First-principles data

| Compound | Symmetry | System | Functional | Remark | Result |
|---|---|---|---|---|---|
| Pt2Ni2GeTi | No. 99 | - | DFT-LDA | doubtful: the average over energy may be far from the value at the Fermi level itself, and can even change the other way | density of states within about 0.4 eV of the Fermi energy 0.458 states/eV per atom |
| silver copper fluoride (AgCu4F8) | No. 12 | neutral Vac_Cu (site 2 of 2), 26-atom supercell | DFT-LDA | doubtful: the average over energy may be far from the value at the Fermi level itself, and can even change the other way | density of states within about 0.4 eV of the Fermi energy 0.604 states/eV per atom; spin polarization P close to the Fermi level -56.13 % |
| Y4ZrN5 | I4/m | neutral Zr-on-Y antisite, 30-atom cell | r2SCAN meta-GGA | - | density of states within about 0.4 eV of the Fermi energy 0.178 states/eV per atom |
| barium hafnium sulfide (BaHf4S8) | No. 166 | O_S (site 2 of 2), 1 out of 16 | vdW-DF-cx | - | density of states within about 0.4 eV of the Fermi energy 0.339 states/eV per atom |
| intermetallic NbW2Mo | No. 71 | - | rev-vdW-DF2 | - | density of states within about 0.4 eV of the Fermi energy 0.473 states/eV per atom |
| BaPd4B | Pnma | - | HSE06 hybrid DFT | - | density of states within about 0.4 eV of the Fermi energy 0.229 states/eV per atom |
| SrPdAuGa2 | Cmme | neutral Pd vacancy, 30-atom cell | rev-vdW-DF2 | - | density of states within about 0.4 eV of the Fermi energy 0.473 states/eV per atom |
| Fe7Ni | I4/mmm | neutral Ni-on-Fe antisite (site 2 of 3), 32-atom cell | r2SCAN+rVV10 | - | density of states within about 0.4 eV of the Fermi energy 0.564 states/eV per atom; spin polarization P close to the Fermi level -53.82 %; net spin magnetization integrated over the cell 78.35 μB; largest atomic spin magnetic moment 2.966 μB |
| niobium gallium carbide MAX phase | - | Br_C, 1 out of 8 | HISS | - | density of states within about 0.4 eV of the Fermi energy 0.348 states/eV per atom |
| ZrCuSiP | No. 129 | neutral P_Si, 32-atom supercell | r2SCAN meta-GGA | doubtful | density of states within about 0.4 eV of the Fermi energy 0.196 states/eV per atom |
| intermetallic Nb2VW | No. 123 | Fe_V, 1 out of 8 | r2SCAN meta-GGA | not the ground state; doubtful | density of states within about 0.4 eV of the Fermi energy 1.098 states/eV per atom |
| titanium aluminum niobium carbide (TiAlNb2C4) | No. 2 | - | r2SCAN meta-GGA | - | density of states within about 0.4 eV of the Fermi energy 0.205 states/eV per atom |